DFT results

r2SCAN+rVV10 gives C$_{11}$H$_{8}$Cl$_{2}$N$_{2}$O$_{2}$ [P$\bar{1}$] a mean Bader charge (C) of 0.33 e, a mean Bader charge (H) of 0.11 e, a mean Bader charge (O) of -1.19 e, a mean Bader charge (N) of -0.84 e and a mean Bader charge (Cl) of -0.25 e. r²SCAN predicts that NbFe$_{3}$Ni$_{12}$ [P4/mmm] has a magnetic moment of 0.00 μB/atom. r²SCAN predicts that Ti$_{4}$NbFe$_{5}$ [P4/mmm] has a shear modulus of 92.8 GPa, a Young's modulus of 239 GPa, a Poisson ratio of 0.29, a density of 7.14 g/cm³, a hydrostatic bulk modulus of 186 GPa and a universal anisotropy index of 0.31. r2SCAN+U predicts that CuZnP$_{2}$O$_{7}$ [P$\bar{1}$] has a formation energy of -2.09 eV/atom. r²SCAN predicts that ordered Sr$_{2}$MgW$_{0.8}$Mo$_{0.2}$O$_{6}$ [P$\bar{1}$] has a calculated band gap with spin-orbit coupling of 2.80 eV. r2SCAN+U predicts that Ca$_{3}$CoAl$_{4}$O$_{10}$ [Pca2$_{1}$] has a site moments (Co) of 2.45 μB. r²SCAN predicts that Zr$_{2}$V$_{4}$Zn$_{3}$C$_{3}$ [C2/c] has a nearest neighbours (V–C) of 1.99 Å, a nearest neighbours (Zr–C) of 2.32 Å and a nearest neighbours (Zn–Zn) of 2.62 Å. r²SCAN predicts that YScPtCu [Amm2] has an electrons per atom (filled shells, Y 4d) of 2.2, a band centre from the Fermi level (filled shells, Y 4d) of -2.39 eV, an electrons per atom (filled shells, Sc 3d) of 1.7, a band centre from the Fermi level (filled shells, Sc 3d) of -2.07 eV, an electrons per atom (filled shells, Pt 5d) of 9.0 and a band centre from the Fermi level (filled shells, Pt 5d) of -3.68 eV. r2SCAN+rVV10 predicts that K$_{3}$Cu$_{3}$Ta$_{2}$Se$_{8}$ [C2/c] has a mean Bader charge (K) of 0.84 e, a mean Bader charge (Cu) of 0.33 e, a mean Bader charge (Ta) of 1.74 e and a mean Bader charge (Se) of -0.87 e. r2SCAN+rVV10 gives PbMo$_{2}$O$_{5}$(SeO$_{3}$)$_{2}$ [P$\bar{1}$] an electron mass within layers of 4.0 m_e, an electron density of states mass of 6.7 m_e, an effective density of conduction states at 300 K of 4.3e+20 per cm³, a distance to the next conduction band of 0.09 eV, a hole mass of 3.1 m_e and a hole mass within layers of 2.7 m_e. r²SCAN gives BaGaSi [P63/mmc] an electrons per atom (filled shells, Si 3p) of 3.3 and a band centre from the Fermi level (filled shells, Si 3p) of -2.88 eV. r2SCAN+rVV10 predicts that KGdSiSe$_{4}$ [P2$_{1}$] has a hole mass (along b) of 0.33 m_e, a hole mass (at 6° from the normal to the bc plane) of 4.6 m_e and a hole mass (at 6° from c) of 9.6 m_e. r²SCAN gives ZnCrN$_{2}$ [I$\bar{4}$2d] an absorption of a small sphere in water (400 to 700 nm) of 14 μm²/μm³ and an absorption of a small sphere in water (700 to 1350 nm) of 5.0 μm²/μm³. r²SCAN gives Hf4NiSi [P4/mcc] an electrons per atom (filled shells, Hf 5d) of 3.1, a band centre from the Fermi level (filled shells, Hf 5d) of -1.74 eV, an electrons per atom (filled shells, Ni 3d) of 8.8, a band centre from the Fermi level (filled shells, Ni 3d) of -2.48 eV, an electrons per atom (filled shells, Si 3p) of 3.0 and a band centre from the Fermi level (filled shells, Si 3p) of -3.29 eV. r2SCAN+rVV10 gives CsH2SI [Pmma] a mean Bader basin volume (Cs) of 40.0 Å³, a mean Bader basin volume (H) of 6.6 Å³, a mean Bader basin volume (S) of 32.9 Å³ and a mean Bader basin volume (I) of 56.9 Å³. r2SCAN+rVV10 gives KHgI [P4/nmm] a volume of 37.3 Å³/atom.